Calculated properties

Calculations on tetrakis(dimethylamido)hafnium adsorbed on a full inhibitor layer of aniline (bound by aniline → C6H6N* + H*; 3.6 per nm²) on pristine Si–Co–Si trilayer-terminated CoSi2(111) (surface cell area 1.10 nm²) with transition-state theory on r2SCAN+rVV10 (remark: not checked against measurements; with estimated vibrations) yield a Arrhenius activation energy of molecular desorption (250 °C) of 0.65 eV, a log10 of the prefactor of molecular desorption in s⁻¹ (250 °C) of 19.1, a log10 of the rate constant of molecular desorption in s⁻¹ (150 °C) of 11.3 and a log10 of the rate constant of molecular desorption in s⁻¹ (250 °C) of 12.8.
Calculations on the reaction Ru(tmm)(CO)3 → Ru(tmm)(CO)2* + CO (Ru(tmm)(CO)3 = tricarbonyl(trimethylenemethane)ruthenium) at a full inhibitor layer of 1,2-ethanedithiol (bound by ethanedithiol + NH2* → C2H5S2* + NH3; 3.4 per nm²) on a-Si3N4 slab terminated by NH2 (4.3 nm⁻²) and NH (4.3 nm⁻²) (surface cell area 1.16 nm²) with HSE06-D3(BJ)//r2SCAN+rVV10 (remark: not checked against measurements; its edge-sharing tetrahedra may be unusually reactive; one patch of a glass that a learned potential made; the reference layer relaxed to a lower form; the slab has a lower form) yield a transition-state energy (relative to the separated reactants) of 1.92 eV, a shift of the transition-state energy by the inhibitor (inhibited less uninhibited surface, each at its best site) of 1.08 eV, a reaction energy (from the separated reactants to the adsorbed products) of 1.84 eV and a reaction energy (from the separated reactants to the separated products) of 1.71 eV.
With transition-state theory on rev-vdW-DF2//r2SCAN+rVV10, we obtain for the reaction Rh(acac)3 → Rh(acac)2* + acac* (Rh(acac)3 = tris(acetylacetonato)rhodium) on clean ruthenium (0001) surface (at a gas pressure of 10 Pa, in a 1.57 nm² simulation cell) (remark: this method missed its lab check on sticking probabilities; crowded by its periodic images; from a constrained structure, not a true saddle; the adsorbed molecule has a nearly broken bond; the product can fall back, so it assumes a further step that takes 1 s; with estimated vibrations) a log10 of the net rate per site in s⁻¹, ignoring competing reactions (150 °C) of 2.2, a log10 of the net rate per site in s⁻¹, ignoring competing reactions (250 °C) of 2.5, a log10 of the net rate per site in s⁻¹, ignoring competing reactions (350 °C) of 2.2 and a log10 of the net rate per site in s⁻¹, ignoring competing reactions (450 °C) of 2.0.
With transition-state theory on optB88-vdW//r2SCAN+rVV10, we obtain for the reaction Mo(MeCp)(CO)(NO)* + H2 → MoH(MeCp)(CO)(NO)* + H* (with that H on an atom that held the fragment, with further changes of bonds) on amorphous MoO3 with 4.1 OH per nm² (a model of molybdenum's native oxide), carrying the product of Mo(MeCp)(CO)2(NO) → Mo(MeCp)(CO)(NO)* + CO (1.46 nm² cell, gas at 10 Pa) (remark: not checked against measurements; a spin crossing wasn't calculated; one patch of a glass that a learned potential made; other bonds change too; the precursor's own reaction is doubtful; the product can fall back, so it assumes a further step that takes 1 s) a log10 of the net rate per site in s⁻¹, ignoring competing reactions (150 °C) of -10.7, a log10 of the net rate per site in s⁻¹, ignoring competing reactions (250 °C) of -10.7, a log10 of the net rate per site in s⁻¹, ignoring competing reactions (350 °C) of -10.8 and a log10 of the net rate per site in s⁻¹, ignoring competing reactions (450 °C) of -10.8.
With transition-state theory on r2SCAN+rVV10, we obtain for the reaction Ru(tmm)(CO)3 → Ru(tmm)(CO)2* + CO* (Ru(tmm)(CO)3 = tricarbonyl(trimethylenemethane)ruthenium) at a full inhibitor layer of hexafluoroacetylacetone (enol) (bound by Hhfac → C5HO2F6* + ½ H2; 2.7 per nm²), less one molecule per cell, on clean copper (111) surface (at a gas pressure of 10 Pa, in a 1.48 nm² simulation cell) (remark: not checked against measurements; the inhibitors move aside, over an unknown barrier; the product can fall back, so it assumes a further step that takes 1 s; with estimated vibrations) a log10 of the net rate per site in s⁻¹, ignoring competing reactions (150 °C) of 3.1.
With r2SCAN+rVV10, we obtain for MoCl5 adsorbed on a full inhibitor layer of (dimethylamino)trimethylsilane (bound by SiMe3(NMe2) + H* → SiC3H9* + C2H7N; 2.5 per nm²) on hydroxylated SiO2(101) in the α-cristobalite phase with 4.9 single (Q³) silanol sites per nm² (surface cell area 1.63 nm²) (remark: not checked against measurements) a molecular adsorption energy (negative if bound) of -0.48 eV.
With r2SCAN+rVV10, we obtain for Mo(CO)6 adsorbed on a full inhibitor layer of butanethiol (bound by BuSH → C4H9S* + ½ H2; 5.6 per nm²), less one molecule per cell, on pristine (100) surface of TiN (surface cell area 1.78 nm²) (remark: the reference layer relaxed to a lower form) a shortest distance from the molecule's O to an inhibitor's H of 2.43 Å, a height of the precursor's Mo above the undisturbed layer's top heavy atom of 2.5 Å and a net Bader charge of the adsorbed molecule of -0.02 e.
Calculations on the reaction Mo(PhEt)2 → Mo(PhEt)* + PhEt (Mo(PhEt)2 = bis(ethylbenzene)molybdenum) on Cl-passivated Si(100)-2×1 with each dimer atom bonded to one Cl (at a gas pressure of 10 Pa, in a 1.18 nm² simulation cell) with transition-state theory on rev-vdW-DF2//r2SCAN+rVV10 (remark: this method missed its lab check on sticking probabilities; a lower path may exist; an electron probably moves on adsorption; from a constrained structure, not a true saddle; its electronic state is in doubt; with estimated vibrations) yield a Arrhenius activation energy of the reaction from the adsorbed state (250 °C) of 2.25 eV and a log10 of the rate constant of the reaction from the adsorbed state in s⁻¹ (250 °C) of -10.6.
Calculations on H2 adsorbed on amorphous HfO2 with an OH density of 6.7 nm⁻² and an adsorbed O-Ru(dmpd)* left by O-H* + Ru(dmpd)2 with loss of Hdmpd (at a gas pressure of 10 Pa, in a 1.19 nm² simulation cell) with transition-state theory on optB88-vdW//r2SCAN+rVV10 (remark: not checked against measurements; one patch of a glass that a learned potential made; the precursor's own reaction is doubtful) yield a log10 of the equilibrium fractional coverage by the intact molecule, ignoring reactions (250 °C) of -8.4.
Calculations on the reaction Ru(EtCp)(dmpd) → Ru(dmpd)* + EtCp* (Ru(EtCp)(dmpd) = (2,4-dimethylpentadienyl)(ethylcyclopentadienyl)ruthenium) on bare Mo(110) (1.12 nm² cell, gas at 10 Pa) with transition-state theory on optB88-vdW//r2SCAN+rVV10 (remark: r2SCAN+rVV10 missed its lab check on sticking probabilities; a higher saddle may lie on the way; crowded by its periodic images; the adsorbed molecule has a nearly broken bond; with estimated vibrations) yield a log10 of the net rate per site in s⁻¹, ignoring competing reactions (150 °C) of -12.5, a log10 of the net rate per site in s⁻¹, ignoring competing reactions (250 °C) of -7.7, a log10 of the net rate per site in s⁻¹, ignoring competing reactions (350 °C) of -4.4 and a log10 of the net rate per site in s⁻¹, ignoring competing reactions (450 °C) of -2.0.
Calculations on the reaction HfCpCl3 → Hf(C5H5)Cl2* + Cl* (HfCpCl3 = trichloro(cyclopentadienyl)hafnium) at a full inhibitor layer of butanethiol (bound by BuSH → C4H9S* + ½ H2; 6.1 per nm²) on clean tungsten (110) surface (at a gas pressure of 10 Pa, in a 1.48 nm² simulation cell) with transition-state theory on r2SCAN+rVV10 (remark: not checked against measurements; from a constrained structure, not a true saddle; its electronic state is in doubt; the final products' energy is unknown; with estimated vibrations) yield a log10 of the net rate per site in s⁻¹, ignoring competing reactions (150 °C) of -62.8, a log10 of the net rate per site in s⁻¹, ignoring competing reactions (250 °C) of -51.2 and a log10 of the net rate per site in s⁻¹, ignoring competing reactions (350 °C) of -43.2.
With rev-vdW-DF2//r2SCAN+rVV10, we obtain for the reaction Ru(EtCp)2 → C14H17Ru* + H* (by C-H scission; Ru(EtCp)2 = bis(ethylcyclopentadienyl)ruthenium) at a full inhibitor layer of butanethiol (bound by BuSH + OH* → C4H9S* + H2O; 3.8 per nm²), less one molecule per cell, on native-oxide model for ruthenium consisting of a disordered RuO2 layer on Ru(0001) with 3.8 OH per square nanometre (surface cell area 1.57 nm²) (remark: not checked against measurements; an unconfirmed saddle; its electronic state is in doubt; one patch of a glass that a learned potential made; the reference layer relaxed to a lower form) a transition-state energy (relative to the separated reactants) of 1.39 eV, an activation barrier (from the adsorbed state) of 2.22 eV and a shift of the transition-state energy by the inhibitor (inhibited less uninhibited surface, each at its best site) of 1.59 eV.
Calculations on tetrakis(ethylmethylamido)hafnium adsorbed on pristine (100) surface of TiC (surface cell area 1.21 nm²) with optB88-vdW//r2SCAN+rVV10 (remark: not checked against measurements; crowded by its periodic images) yield a molecular adsorption energy (negative if bound) of -2.39 eV.
With transition-state theory on ωB97M-V//r2SCAN+rVV10, we obtain for tricarbonyl(2,3-dimethylbutadiene)ruthenium adsorbed on 4H-SiC(0001), with one H on each top Si atom (0.98 nm² cell) (remark: not checked against measurements; on the hexagonally stacked one of this polytype's two terraces) a log10 of the rate constant of molecular desorption in s⁻¹ (150 °C) of 12.4.
Calculations on the reaction O-H* + Ru(tmm)(CO)3 → O-Ru(CO)3(tmm·H)* (Ru(tmm)(CO)3 = tricarbonyl(trimethylenemethane)ruthenium) at a full inhibitor layer of 3-hexyne (bound by hexyne + H* → C6H11*; 2.8 per nm²) on w-CoO(0001) with a bridging OH density of 5.7 × 10¹⁴ cm⁻² (Co native oxide model) (surface cell area 1.40 nm²) with optB88-vdW//r2SCAN+rVV10 (remark: not checked against measurements; from a constrained structure, not a true saddle; this method nearly closes the oxide's gap) yield a transition-state energy (relative to the separated reactants) of 3.09 eV, an activation barrier (from the adsorbed state) of 3.61 eV and a shift of the transition-state energy by the inhibitor (inhibited less uninhibited surface, each at its best site) of 2.93 eV.
Calculations on the reaction MoCl5 → MoCl4* + Cl* at a full inhibitor layer of butanethiol (bound by BuSH → C4H9S* + ½ H2; 5.4 per nm²), less one molecule per cell, on clean platinum (111) surface (at a gas pressure of 10 Pa, in a 1.67 nm² simulation cell) with transition-state theory on rev-vdW-DF2//r2SCAN+rVV10 (remark: not checked against measurements; from a constrained structure, not a true saddle; the inhibitors move aside, over an unknown barrier; with estimated vibrations) yield a Arrhenius activation energy of the reaction from the adsorbed state (400 °C) of 0.77 eV, a log10 of the rate constant of the reaction from the adsorbed state in s⁻¹ (400 °C) of 7.4, a log10 of the reverse rate constant in s⁻¹ (400 °C) of 6.3 and a log10 of the forward rate per site in s⁻¹, ignoring the reverse reaction (400 °C) of 2.1.
Calculations on the initial uptake of bis(acetylacetonato)dicarbonylruthenium with no inhibitor on bare Cu(111) vs. methylated amorphous SiO2 standing in for SiOCH, σ(Si-CH3) = 2.8 nm⁻², σ(OH) = 1.4 nm⁻² (precursor supplied at 10 Pa) with transition-state theory on rev-vdW-DF2//r2SCAN+rVV10 (no better than guessing on published processes) (remark: this method missed its lab check on sticking probabilities; first steps on ideal surfaces, not a film's selectivity; one patch of a glass that a learned potential made; the limits are for a further step that takes 1 s or no time; the slab may have a lower form; this approach missed its lab check on selectivity; uptake on Cu(111) may be too high) yield a lower limit of log10 of the uptake rate on Cu(111) over that on SiOCH (150 °C) of 9.2, a lower limit of log10 of the uptake rate on Cu(111) over that on SiOCH (250 °C) of 5.4, a lower limit of log10 of the uptake rate on Cu(111) over that on SiOCH (350 °C) of 2.7, a upper limit of log10 of the uptake rate on Cu(111) over that on SiOCH (150 °C) of 12.4, a upper limit of log10 of the uptake rate on Cu(111) over that on SiOCH (250 °C) of 11.4 and a upper limit of log10 of the uptake rate on Cu(111) over that on SiOCH (350 °C) of 10.6.
Calculations on the reaction HfCl4 → HfCl3* + Cl* at a full inhibitor layer of 3-hexyne (bound by hexyne → C6H9* + ½ H2; 3.2 per nm²) on clean distorted cubic-phase TaN(100) (surface cell area 1.54 nm²) with rev-vdW-DF2//r2SCAN+rVV10 (remark: not checked against measurements; its electronic state is in doubt; the ideal slab's distortion is peculiar to this cell; the inhibitors move aside, over an unknown barrier) yield a reaction energy (from the separated reactants to the adsorbed products) of 0.74 eV.
Calculations on the reaction [C6H6N]H* + Hf(NMe2)4 → [C6H6N]Hf(NMe2)3* + HNMe2 (Hf(NMe2)4 = tetrakis(dimethylamido)hafnium) at a full inhibitor layer of aniline (bound by aniline → aniline*; 0.9 per nm²) on a-Al2O3 with 7.2 F/nm² (at a gas pressure of 10 Pa, in a 1.11 nm² simulation cell) with transition-state theory on optB88-vdW//r2SCAN+rVV10 (remark: not checked against measurements; an unconfirmed saddle; one patch of a glass that a learned potential made; the slab has a lower form; with estimated vibrations) yield a Arrhenius activation energy of the reaction from the adsorbed state (250 °C) of 0.53 eV, a log10 of the rate constant of the reaction from the adsorbed state in s⁻¹ (250 °C) of 8.0, a log10 of the reverse rate constant in s⁻¹ (250 °C) of 7.6 and a log10 of the reaction probability per collision (250 °C) of 0.0.
With HSE06-D3(BJ)//r2SCAN+rVV10, we obtain for the reaction PH2(tBu) → PH(tBu)* + H* (PH2(tBu) = (tert-butyl)phosphine) on chlorine-passivated Si0.5Ge0.5(100)-(2×1) surface with a single Cl on every dimer atom (surface cell area 1.22 nm²) (remark: not checked against measurements; one random arrangement of the alloy) a reaction energy (from the separated reactants to the adsorbed products) of 0.11 eV.
Calculations on the reaction MoOF3* + H2 → MoHF3(OH)* on amorphous Ta2O5 with 4.7 OH per nm², carrying the product of O-H* + MoOF4 → O-MoOF3* + HF (at a gas pressure of 10 Pa, in a 1.27 nm² simulation cell) with transition-state theory on optB88-vdW//r2SCAN+rVV10 (remark: not checked against measurements; one patch of a glass that a learned potential made; the precursor's own reaction is doubtful; the product can fall back, so it assumes a further step that takes 1 s; the slab has a lower form; with estimated vibrations) yield a log10 of the net rate per site in s⁻¹, ignoring competing reactions (150 °C) of -25.0, a log10 of the net rate per site in s⁻¹, ignoring competing reactions (250 °C) of -22.2, a log10 of the net rate per site in s⁻¹, ignoring competing reactions (350 °C) of -20.2 and a log10 of the net rate per site in s⁻¹, ignoring competing reactions (450 °C) of -18.8.
Calculations on the reaction [C4H10O3P]* + Ru(tmm)(CO)3 → [C4H10O3P]Ru(tmm)(CO)2* + CO (Ru(tmm)(CO)3 = tricarbonyl(trimethylenemethane)ruthenium) at a full inhibitor layer of butylphosphonic acid (bound by BuPO3H2 → PC4H10O3* + ½ H2; 5.4 per nm²), less one molecule per cell, on clean cobalt (0001) surface (at a gas pressure of 10 Pa, in a 1.47 nm² simulation cell) with transition-state theory on r2SCAN+rVV10 (remark: not checked against measurements; a spectator ligand has slipped on or left its metal; an unconfirmed saddle; other bonds change too; the top may be a constrained point on the way into the layer; with estimated vibrations) yield a log10 of the net rate per site in s⁻¹, ignoring competing reactions (150 °C) of -32.9, a log10 of the net rate per site in s⁻¹, ignoring competing reactions (250 °C) of -26.9 and a log10 of the net rate per site in s⁻¹, ignoring competing reactions (350 °C) of -22.8.
With transition-state theory on r2SCAN+rVV10, we obtain for tetrakis(tert-butoxo)hafnium adsorbed on amorphous InGaZnO4 with 6.9 OH per nm² (2.33 nm² cell) (remark: not checked against measurements; includes a rearrangement of the surface; one patch of a glass that a learned potential made; the adsorbed molecule has a nearly broken bond; the slab has a lower form) a Arrhenius activation energy of molecular desorption (250 °C) of 2.67 eV, a log10 of the prefactor of molecular desorption in s⁻¹ (250 °C) of 22.6, a log10 of the rate constant of molecular desorption in s⁻¹ (150 °C) of -9.2, a log10 of the rate constant of molecular desorption in s⁻¹ (250 °C) of -3.1, a log10 of the rate constant of molecular desorption in s⁻¹ (350 °C) of 1.0 and a log10 of the rate constant of molecular desorption in s⁻¹ (450 °C) of 3.9.